DFT results

[DFT (r2SCAN)] Ga2AgAu4La (R-3m), (11-20) facet, 6.7 Å slab: average nearest-neighbor distance ⟨dNN⟩ = 2.701 Å, film thickness t from the outermost nuclear positions = 5.189 Å, minimum interatomic distance = 2.575 Å
[DFT-PBEsol] Y3Pd3Ag2 (P63/mcm), (10-11) surface, 8.8 Å film: average nearest-neighbor distance ⟨dNN⟩ = 2.740 Å, film thickness t from the outermost nuclear positions = 8.029 Å, minimum interatomic distance = 2.676 Å
[DFT (r2SCAN)] Ti2V3Si4 (P21/c), (010) surface, 9.6 Å film: average nearest-neighbor distance ⟨dNN⟩ = 2.435 Å, film thickness t from the outermost nuclear positions = 8.543 Å, minimum interatomic distance = 2.334 Å
[DFT-PBEsol] ordered MgS0.5Se0.5 (Pmmn), (010) facet, 10.6 Å slab: average nearest-neighbor distance ⟨dNN⟩ = 2.597 Å, film thickness t from the outermost nuclear positions = 8.330 Å, minimum interatomic distance = 2.522 Å